Computed values

When Ga2NAs (P-4m2) is calculated with PBEsol, the volume is 16.4 Å³ per atom.
We ran PBEsol on lutetium ruthenium cobalt carbide (Lu2RuCoC2) (Pmmm, no. 47) and found that its volume is 14.3 Å³ per atom.
When ordered Ga0.5Al1.5O3 (Cm, no. 8) (uniaxial strain ε = -1% along [100]) is calculated with PET-MAD-S 1.6+D3(BJ) (machine-learned potential), the volume is 9.6 Å³ per atom.
We ran PET-OMat-S (machine-learned potential) on Sn2C3Si3 (Cm) (+0.75% uniaxial strain along [001]) and found that its volume is 15.6 Å³ per atom.